MnMgLa$_{2}$O$_{6}$ in Fm$\bar{3}$m; r2SCAN+U; density 6.54 g cm⁻³; energy above the convex hull of competing phases 28 meV atom⁻¹
V3Be2 in P4/mbm; r2SCAN; density 4.96 g cm⁻³; energy above the convex hull of competing phases 84 meV atom⁻¹; cohesion energy 4.39 eV per atom; DOS(E$_{F}$) 0.85 per eV per atom
NaCs$_{2}$Sb$_{3}$ in C2; r2SCAN; density 4.17 g cm⁻³; energy above the convex hull of competing phases 53 meV atom⁻¹; cohesion energy 2.19 eV per atom
Ti$_{2}$ThN$_{4}$ in Pmmn; r2SCAN; density 6.97 g cm⁻³; energy above the convex hull of competing phases 49 meV atom⁻¹; cohesion energy 6.63 eV per atom
Cu$_{2}$LaTlO$_{4}$ in P4/mmm; r2SCAN+rVV10; density 7.78 g cm⁻³; cohesion energy 4.91 eV per atom
Mg$_{2}$SrAs$_{2}$ in P$\bar{3}$m1; r2SCAN+rVV10; density 3.84 g cm⁻³; energy above the convex hull of competing phases -130 meV atom⁻¹; cohesion energy 3.50 eV per atom
FeMoNb$_{4}$B$_{2}$ in I4/mcm; r2SCAN; density 8.18 g cm⁻³; energy above the convex hull of competing phases 98 meV atom⁻¹; cohesion energy 6.43 eV per atom; DOS(E$_{F}$) 0.59 per eV per atom
LiYBr in R-3m; r2SCAN+D4; density 3.64 g cm⁻³; energy above the convex hull of competing phases 200 meV atom⁻¹; DOS(E$_{F}$) 0.76 per eV per atom
Mg$_{2}$LiNaF$_{6}$ in Pmc2$_{1}$; r2SCAN; density 2.96 g cm⁻³; cohesion energy 4.65 eV per atom
caesium silver bismuth chloride double perovskite in Fm$\bar{3}$m; PBE; density 4.02 g cm⁻³; energy above the convex hull of competing phases -7 meV atom⁻¹; cohesion energy 2.90 eV per atom
K$_{2}$FeSO$_{4}$F$_{2}$ in P$\bar{1}$; r2SCAN+U; density 2.76 g cm⁻³; energy above the convex hull of competing phases 44 meV atom⁻¹
ThCr2Si2-type Pd$_{2}$BaAs$_{2}$ in I4/mmm; r2SCAN; density 7.80 g cm⁻³; cohesion energy 4.02 eV per atom; DOS(E$_{F}$) 0.425 per eV per atom
LaNiN in P42/mmc; PBE; density 7.04 g cm⁻³; energy above the convex hull of competing phases 17 meV atom⁻¹; cohesion energy 5.60 eV per atom; DOS(E$_{F}$) 0.45 per eV per atom
CuLuSe$_{2}$ in P2/m; r2SCAN+D4; density 7.51 g cm⁻³; energy above the convex hull of competing phases 17 meV atom⁻¹ [experiment: CuLuSe2 (trigonal, P-3): density 7.35 g/cm³ (X-ray)]
cubic rubidium tin triiodide; r2SCAN; density 4.07 g cm⁻³; energy above the convex hull of competing phases 48 meV atom⁻¹; cohesion energy 2.54 eV per atom
Ni$_{4}$Nb$_{5}$As$_{4}$ in I4/m; PBE; density 8.66 g cm⁻³; energy above the convex hull of competing phases 0 meV atom⁻¹; cohesion energy 5.61 eV per atom; DOS(E$_{F}$) 0.54 per eV per atom
IrNiW in P2$_{1}$/m; r2SCAN; density 17.83 g cm⁻³; cohesion energy 6.78 eV per atom; DOS(E$_{F}$) 0.77 per eV per atom
SnLaLiP$_{2}$ in I$\bar{4}$m2; r2SCAN; density 5.02 g cm⁻³; energy above the convex hull of competing phases 212 meV atom⁻¹; cohesion energy 3.87 eV per atom; DOS(E$_{F}$) 0.43 per eV per atom
Rh$_{7}$Sc$_{4}$Ge$_{6}$ in Im$\bar{3}$m; r2SCAN; density 8.28 g cm⁻³; energy above the convex hull of competing phases -62 meV atom⁻¹; cohesion energy 5.54 eV per atom; DOS(E$_{F}$) 0.44 per eV per atom [experiment: density 8.269 g/cm³ (U4Re7Si6 type, 293 K)]
ZnPdRb$_{4}$Sb$_{2}$ in C2/m; r2SCAN; density 4.30 g cm⁻³; energy above the convex hull of competing phases 51 meV atom⁻¹; cohesion energy 2.21 eV per atom
grumiplucite (Bi2HgS4) in C2/m; r2SCAN; density 6.75 g cm⁻³; energy above the convex hull of competing phases -15 meV atom⁻¹; cohesion energy 2.80 eV per atom [experiment: density 7 g/cm³ (grumiplucite, calculated from X-ray cell)]
Ga$_{2}$Mn$_{2}$O$_{7}$ in Fd$\bar{3}$m; r2SCAN; density 5.79 g cm⁻³; energy above the convex hull of competing phases 205 meV atom⁻¹; cohesion energy 4.75 eV per atom
CsCuZrS3 in Cmcm; r2SCAN; density 4.40 g cm⁻³; energy above the convex hull of competing phases -102 meV atom⁻¹; cohesion energy 4.69 eV per atom
CuBaF$_{4}$ in R$\bar{3}$; PBE; density 4.32 g cm⁻³; energy above the convex hull of competing phases 43 meV atom⁻¹; cohesion energy 4.36 eV per atom
A-site-ordered perovskite ThMn$_{4}$Cu$_{3}$O$_{12}$; r2SCAN+U; density 6.94 g cm⁻³; energy above the convex hull of competing phases -7 meV atom⁻¹; DOS(E$_{F}$) 0.20 per eV per atom
Pt$_{2}$CsS$_{3}$ in R$\bar{3}$m; r2SCAN+rVV10; density 6.79 g cm⁻³; energy above the convex hull of competing phases -51 meV atom⁻¹; cohesion energy 4.53 eV per atom
Zn$_{2}$Lu$_{2}$Cs$_{3}$Cl$_{13}$ in C2; r2SCAN+rVV10; density 3.91 g cm⁻³; energy above the convex hull of competing phases 15 meV atom⁻¹; cohesion energy 3.83 eV per atom
PbCl2 in P42/mnm; r2SCAN; density 4.57 g cm⁻³; energy above the convex hull of competing phases 44 meV atom⁻¹; cohesion energy 3.16 eV per atom [experiment: PbCl2 (Pnma): density 5.85 g/cm³ (293 K), cohesive energy 2.74 eV per atom (heats of formation)]
TiAu2 in I4/mmm, no spin; r2SCAN; density 14.55 g cm⁻³; cohesion energy 4.31 eV per atom; DOS(E$_{F}$) 0.71 per eV per atom
AlFeF$_{6}$ in R$\bar{3}$; r2SCAN; density 3.51 g cm⁻³; energy above the convex hull of competing phases 20 meV atom⁻¹; cohesion energy 4.92 eV per atom
Tl$_{3}$BS$_{3}$ in C2/c; r2SCAN; density 6.24 g cm⁻³; energy above the convex hull of competing phases 27 meV atom⁻¹; cohesion energy 3.54 eV per atom
Os$_{5}$WLu$_{2}$Si$_{2}$ in P4/mbm; PBE; density 15.94 g cm⁻³; energy above the convex hull of competing phases 71 meV atom⁻¹; cohesion energy 7.16 eV per atom; DOS(E$_{F}$) 0.16 per eV per atom